Nb3Co3Pt2 (Pmm2)
functional: EV93
density of states within about 0.2 eV of the Fermi level: 0.943 states/eV per atom
spin polarisation near the Fermi level: -15.49 %
largest spin moment on one atom: 1.630 μB

CsPo (F-43m)
functional: PBEsol
density of states within about 0.2 eV of the Fermi level: 5.174 states/eV per atom
mean Fermi velocity: 0.544 10⁵ m/s
energy relative to the Pbam structure: 706.5 meV/atom

Cu3AgNi2 (P4/mmm)
functional: vdW-DF3-opt1
density of states within about 0.2 eV of the Fermi level: 0.906 states/eV per atom

GaB2NSb2 (P3m1)
functional: PBEsol
density of states within about 0.2 eV of the Fermi level: 0.087 states/eV per atom
shear modulus (Hill average): 67.82 GPa
Young's modulus (Hill average): 166.9 GPa
elastic constant C11: 203.9 GPa
elastic constant C12: 61.68 GPa
elastic constant C13: 38.40 GPa

Hg3MgSTe3 (Pmm2)
functional: PBEsol
density of states within about 0.2 eV of the Fermi level: 0.022 states/eV per atom

double perovskite MoFePb2O6
functional: PBEsol
density of states within about 0.2 eV of the Fermi level: 0.193 states/eV per atom
spin polarisation near the Fermi level: -99.29 %
largest spin moment on one atom: 3.706 μB

ZnPt5Si (P4/mmm)
functional: LDA
remark: doubtful
density of states within about 0.2 eV of the Fermi level: 0.634 states/eV per atom

Pd2PtCa (P4/mmm)
functional: LDA+SOC
density of states within about 0.2 eV of the Fermi level: 0.943 states/eV per atom
mean Fermi velocity: 3.198 10⁵ m/s